DFT results

Task: estimate the DFT-LDA result for a neutral Hf vacancy (V_Hf) (site 3 of 3) in Hf3S4Te2 (P3m1, trigonal) (36-atom supercell) (remark: doubtful: the cell, or its vacuum, may be too small for this result).
Answer: DOS within ~0.4 eV of EF 0.249 states/eV per atom

Task: estimate the DFT (PBEsol) result for MoDyB4 (Pbam, orthorhombic).
Answer: DOS within ~0.4 eV of EF 0.862 states/eV per atom, spin polarisation near the Fermi level -81.65 % and largest single-site spin moment (m_max) 4.832 μ_B

Task: estimate the DFT (PBEsol) result for a neutral native C interstitial (C_i) in Nb6C5N (P-31m, trigonal) (pure-element reservoirs, 36-atom supercell).
Answer: E_f 3.7 eV

Task: estimate the DFT (r2SCAN) result for neutral F in an interstitial position (F_i) in rhombohedral CaUO4 (pure-element reservoirs, 24-atom supercell) (remark: doubtful: the cell isn't fully relaxed).
Answer: E_f 0.3 eV

Q: What does DFT (r2SCAN) give for Al2Ga3N2Sb3 (Cm, monoclinic)?
A: The mean bond length at the Sb site for 4-fold coordination is 2.631 Å.

Q: What does hybrid DFT (HSE06) give for perovskite lanthanum yttriate?
A: The calculated maximum bandgap in the neighbourhood of the Fermi energy is 6.304 eV and the calculated energy gap between occupied and unoccupied states is 6.304 eV.

Q: What does MACE-MPA-0 (machine-learned potential) give for SnHgTlKTe4 (I222, orthorhombic)?
A: The highest phonon frequency at q = 0 for the cell used in the calculation is 162.7 cm-1 and the formation energy referenced to the I-42m phases of Tl2HgSnTe4 and K2HgSnTe4 is -3.920 meV per atom.

Task: estimate the DFT (r2SCAN) result for the (001) surface of Bi2In3La (C2/c, monoclinic) (4.6 Å thick layer).
Answer: mean nearest-neighbour distance 3.014 Å, film thickness t from the outermost nuclear positions 2.933 Å and shortest nearest-neighbor distance 2.956 Å

Task: estimate the DFT (PBEsol) result for an Al dopant on a Fe site (Al_Fe) (next to 4 Fe and 8 Mn) in Fe3Mn5 (Cmmm, orthorhombic) (1 of 12 replaced) (remark: doubtful).
Answer: unit cell dimension a 7.018 Å, cell parameter along the b axis 6.929 Å, unit-cell parameter c 3.485 Å, mean distance between the dopant and its 12 nearest neighbours 2.531 Å and volumetric strain based on volume per atom 1.655 %

Task: estimate the DFT (r2SCAN) result for Zn8Ag2Ir (Immm, orthorhombic).
Answer: unit cell dimension a 4.215 Å, cell parameter along the b axis 6.790 Å and unit-cell parameter c 11.43 Å

Task: estimate the hybrid DFT (HSE06) result for a Ni dopant on a Pd site (Ni_Pd) in Cu4Pd (C2/m, monoclinic) (1 of 6 replaced).
Answer: DOS within ~0.4 eV of EF 0.247 states/eV per atom

Q: What does DFT (PBEsol) give for a Zn dopant on a Co site (Zn_Co) in Sn4CoSc (Fmmm, orthorhombic) (1 of 4 replaced)?
A: The DOS within ~0.4 eV of EF is 0.586 states/eV per atom.